Calculated properties

Crystal	System	Theory	Remark	Result
Σ3 (110) twist grain boundary in fcc Ag	-	r2SCAN	not checked against measurements; a lower structure may exist; the work of separation may be too high; the cut leaves faces that lie above the crystal's plain ones	work of separation (W_sep) 1.80 J/m²
bare Ru(0001) surface	inhibitor layer of acetone (bound by acetone → C3H5O* + ½ H2), 1.57 nm² of surface per supercell	r2SCAN+rVV10	this method missed its lab check on layers' densities and losses	saturation coverage, until sites run out or further molecules gain over 1.0 eV less than the first 4.4 molecules per nm²
4H-silicon carbide	oxygen atom occupying a carbon lattice site complexed with an oxygen atom occupying a carbon lattice site, 4H polytype, charge 0, C1 symmetry, local vibrational mode: the highest of 2, mainly a stretch of Si-O	r2SCAN	may lie within the host's longitudinal optical band	fractional contribution to the mode kinetic energy from a C atom in the neighbourhood of the defect 0.56; fraction of the mode's kinetic energy on the defect O atom that is closer to its nearest Si 0.28; fractional contribution to the mode kinetic energy from a Si neighbour 1.67 Å away from the O of the defect 0.05; tilt of the oscillation direction away from the c-axis for the defect's oxygen with the smaller separation from its nearest silicon 82 degrees
hydrogen-passivated Si0.5Ge0.5(100)-2×1 surface with a single H bonded to every dimer atom	etch step (*Si)SiH3 + *Ge-H → *Si + *Ge + SiH4(g) (SiH4 leaving, with a neighbour's H; once the site has reacted with 2 H2), on the Si atom starting with three Si–H bonds (1.48, 1.48, 1.49 Å) and one Si–Si bond (2.35 Å), rupture of the 2.35 Å bond, 1.22 nm² per cell	rev-vdW-DF2//r2SCAN+rVV10	r2SCAN+rVV10 missed its lab check on desorption; may include the relief of strain in an etched pit; one random arrangement of the alloy	reaction energy for infinitely separated products 1.11 eV; E_des of the gaseous product 0.27 eV